Computed values

[r2SCAN meta-GGA] Mg₂Ag₆Ga₃ [P-1]: Ag 4d PDOS per atom integrated over occupied states = 9.8, band center ε_4d − E_F of occupied Ag states = -5.39 eV, Ga 4s PDOS per atom integrated over occupied states = 1.5, band center ε_4s − E_F of occupied Ga states = -6.44 eV, Ga 4p PDOS per atom integrated over occupied states = 2.8, band center ε_4p − E_F of occupied Ga states = -3.22 eV
[r2SCAN meta-GGA] TaV₂Mo [P4/mmm]: Ta 5d PDOS per atom integrated over occupied states = 4.1, band center ε_5d − E_F of occupied Ta states = -1.89 eV, V 3d PDOS per atom integrated over occupied states = 3.9, band center ε_3d − E_F of occupied V states = -1.45 eV, Mo 4d PDOS per atom integrated over occupied states = 5.4, band center ε_4d − E_F of occupied Mo states = -2.09 eV